Calculated properties

| Crystal | Space group | Case | Theory | Remark | Result |
|---|---|---|---|---|---|
| Sb4Te3 | R-3m | -1.5% uniaxial strain along [11-20] | r2SCAN+D4 | - | E_strained − E_unstrained 1.122 meV/atom; uniaxial stress σ (positive in tension) -0.743 GPa |
| Y4Pd2ZnGa | R-3m | - | PET-OMat-S (machine-learned potential) | - | Voigt–Reuss–Hill shear modulus 21.85 GPa; Young's modulus (Voigt–Reuss–Hill average) 59.56 GPa; second-order elastic constant C11 106.2 GPa; second-order elastic constant C12 58.33 GPa; second-order elastic constant C13 55.07 GPa; second-order elastic constant C33 104.2 GPa |
| H4NiO2I2 | Pmna | pressurized to 2.5 GPa | revM06 | - | calculated bandgap energy 4.18 eV |
| V2MoTiN4 | P-6m2 | at the lattice parameters of V2MoCrN4 | WC | - | mean density of states in a window of roughly ±0.2 eV centred on EF 0.539 states/eV per atom |
| Ba3IrO6 | C2/m | - | MACE-MPA-0 (machine-learned potential) | - | average volume per atom 17.5 Å^3/atom |
| MgAl2GeO6 | P-3m1 | -0.8% biaxial strain in the (0001) plane | QSGW | - | calculated bandgap energy 4.23 eV |
| PbCd4Se2Te3 | I-4m2 | - | MS0 | - | conduction-band effective mass 0.19 m0 |
| L12 ScGa3 | Pm-3m | - | DFT (LDA) | - | mean density of states in a window of roughly ±0.4 eV centred on EF 0.366 states/eV per atom |
| AgCd2GaS4 | Pmn2_1 | - | DFT-r2SCAN | - | conduction-band effective mass 0.17 m0 |
| Pt3Pb3Se5Te | P3m1 | - | DFT-PBEsol | - | average volume per atom 23.3 Å^3/atom |
| Cu4Al3 | C2/m | - | DFT-PBEsol | - | formation enthalpy -0.16 eV per atom |
| LaAsO3 | R3m | - | DFT-r2SCAN | doubtful: two programs disagree under PBEsol | calculated bandgap energy 4.40 eV |
| In2O3 | C2/m | - | DFT-r2SCAN | - | mh* (harmonic average over directions) 1.200 m0 |
| ScPtAuAl | F-43m | - | DFT-PBEsol | - | formation enthalpy -0.91 eV per atom |
| CaNiSb2 | P4/nmm | - | DFT-HSE06 | - | mean density of states in a window of roughly ±0.2 eV centred on EF 0.354 states/eV per atom |
| B5PAs3Sb | R3m | biaxially strained by +0.5% in the (0001) plane | DFT-HSE06 | - | calculated direct band gap 2.206 eV |